When rhombohedral ZnTl3Na3Br8 in R-3m is calculated with r2SCAN+rVV10, the calculated band gap is 3.0 eV.